Task: estimate the DFT-r2SCAN result for triclinic Ga9As8N [P1, No. 1].
Answer: formation energy per atom -0.39 eV per atom

Q: What does r²SCAN+U give for CsWTcO5F [Imma]?
A: The formation energy per atom is -2.20 eV per atom.

Task: estimate the r²SCAN+rVV10 result for AgZn3ScSe5 [P3m1].
Answer: formation energy per atom -0.92 eV per atom

Q: What does DFT-r2SCAN give for monoclinic In2W2O5 [P21/c, No. 14]?
A: The formation energy per atom is -1.71 eV per atom.

Q: What does rev-vdW-DF2 give for orthorhombic TiSe5 [Cmcm, No. 63]?
A: The formation energy per atom is -0.58 eV per atom.

Q: What does r²SCAN+rVV10 give for orthorhombic LaAgMgSe3 [Pmmn, No. 59]?
A: The formation energy per atom is -1.44 eV per atom.

Q: What does r²SCAN+U give for triclinic CaAg2VO4 [P-1, No. 2]?
A: The formation energy per atom is -1.91 eV per atom.

Task: estimate the DFT-r2SCAN result for orthorhombic Ga2SiN3 [Pmn21, No. 31].
Answer: formation energy per atom -0.74 eV per atom

Q: What does r²SCAN+rVV10 give for monoclinic In2SbTe2 [Cm, No. 8]?
A: The formation energy per atom is -0.32 eV per atom.

Task: estimate the DFT-r2SCAN result for Nb4MnC2 [Cmcm].
Answer: formation energy per atom -0.42 eV per atom

Q: What does DFT-r2SCAN give for WRe2Fe8Be4Si [P4/mmm]?
A: The formation energy per atom is 0.03 eV per atom.

Q: What does DFT-r2SCAN give for orthorhombic InGa3N4 [Pmc21, No. 26]?
A: The formation energy per atom is -0.49 eV per atom.